We ran r2SCAN+rVV10 on an Ag (111) coating on Mg-terminated KMgF3 (001) (cubic perovskite structure) (remark: this method failed a lab check: a work of adhesion's change between two substrates) and found that its interfacial work of separation is 0.450 J/m2, its work of adhesion (capped at twice the metal surface energy) is 0.455 J/m2 and its wetting angle is 129 degrees.
When the P-3m1 Pr2O2S (0001)/P63/mmc WSe2 (0001) interface is calculated with r2SCAN+rVV10, the interfacial work of separation is 0.355 J/m2, the shortest distance across the interface is 3.21 Å and the dipole potential step across the interface is 0.0412 eV.